First-principles data

O6 Ru1 Sn1 Sr2 (space group I4/m) by GGA-PBEsol → density 6.451 g/cm³, mean distance to the nearest neighbour 2.106 Å, lattice constant a 5.582 Å, lattice constant c 8.112 Å, mean distance from the Sn site to its 6 nearest neighbours 2.058 Å
S (space group P3121) by PBE+D3(BJ) → density 2.233 g/cm³, mean distance to the nearest neighbour 2.077 Å, lattice constant a 4.327 Å, lattice constant c 4.411 Å, mean distance from the S site to its 2 nearest neighbours 2.077 Å; vs measured: S (octahedral (orthorhombic), Fddd): density = 2.07 g/cm³ (273 K)
Pb3 S3 Se2 Zn2 (space group Cm) by r²SCAN → density 6.142 g/cm³, mean distance to the nearest neighbour 2.491 Å, lattice constant a 16.17 Å, lattice constant b 4.054 Å, lattice constant c 11.16 Å, β of the conventional cell 131.9 °
Lu1 Te1 (space group P-6m2) by GGA-PBEsol → density 9.461 g/cm³, mean distance to the nearest neighbour 3.011 Å, lattice constant a 3.947 Å, lattice constant c 3.935 Å, shortest distance from Lu to another atom 3.011 Å
F4 Ti1 (space group I4/mmm) by PBE+D3(BJ) → density 3.177 g/cm³, mean distance to the nearest neighbour 1.854 Å, lattice constant a 3.913 Å, mean distance from the Ti site to its 6 nearest neighbours 1.900 Å; vs measured: F4 Ti1 (Pnma): density = 2.8 g/cm³ (298 K)
Rh1 Ru3 (space group Pm-3m), (110) plane strained biaxially by +3% by GGA-PBEsol → density 12.05 g/cm³, mean distance to the nearest neighbour 2.626 Å, shortest distance from Ru to its first shell of neighbours 2.626 Å, longest distance from Ru to its first shell of neighbours 2.745 Å, strain normal to the (110) plane -1.459 %
Nb1 O6 Sc1 Sn2 (space group P4/mmm) by GGA-PBEsol → density 5.975 g/cm³, mean distance to the nearest neighbour 2.126 Å, lattice constant a 4.022 Å, lattice constant c 8.098 Å, mean distance from the Sn site to its 12 nearest neighbours 2.861 Å
CdPtCl6 (space group R-3) by GGA-PBEsol → density 4.834 g/cm³, mean distance to the nearest neighbour 2.365 Å, lattice constant a 6.073 Å, lattice constant c 16.78 Å, mean distance from the Cl site to its first shell of neighbours 2.326 Å
Hf1 Mg1 O3 (space group Cmce) by GGA-PBEsol → density 7.006 g/cm³, mean distance to the nearest neighbour 2.054 Å, lattice constant a 10.14 Å, lattice constant b 9.185 Å, lattice constant c 5.107 Å, mean distance from the Hf site to its 4 nearest neighbours 2.067 Å
Ge6 N8 Sr1 (space group Imm2) by r²SCAN → density 5.163 g/cm³, mean distance to the nearest neighbour 1.884 Å, lattice constant a 8.282 Å, lattice constant b 9.705 Å, lattice constant c 5.085 Å, mean distance from the Ge site to its first shell of neighbours 1.849 Å
Sr2SnPbO6 (space group P4mm) by GGA-PBEsol → density 6.864 g/cm³, mean distance to the nearest neighbour 2.180 Å, lattice constant a 4.134 Å, lattice constant c 8.452 Å, shortest distance from Pb to another atom 2.090 Å
La1 Na1 O6 Pb2 (space group I-42m) by GGA-PBEsol → density 7.742 g/cm³, mean distance to the nearest neighbour 2.235 Å, lattice constant a 5.792 Å, lattice constant c 8.596 Å, mean distance from the Pb site to its 6 nearest neighbours 2.156 Å
Re1 S4 Sn1 (space group P-6m2) by PBE+D3(BJ) → density 6.104 g/cm³, mean distance to the nearest neighbour 2.494 Å, lattice constant a 3.415 Å, lattice constant c 11.66 Å, mean distance from the Re site to its 6 nearest neighbours 2.422 Å
Mg2 Pt1 (space group Fm-3m) by GGA-PBE → density 6.537 g/cm³, mean distance to the nearest neighbour 2.719 Å, lattice constant a 6.280 Å, mean distance from the Mg site to its 4 nearest neighbours 2.719 Å
C1 Hg2 Sr2 Te1 (space group P-6) by GGA-PBE → density 7.225 g/cm³, mean distance to the nearest neighbour 2.907 Å, lattice constant a 8.014 Å, lattice constant c 8.876 Å, mean distance from the Sr site to its 10 nearest neighbours 3.396 Å
C1 N2 V2 W1 (space group Pm) by r²SCAN → density 9.022 g/cm³, mean distance to the nearest neighbour 1.960 Å, lattice constant a 4.958 Å, lattice constant b 2.767 Å, lattice constant c 5.023 Å, β of the conventional cell 119.5 °